First-principles data

[LDA] C1 Si4 (11-20) [No. 160], 3.5 Å film: ionization potential = 5.21 eV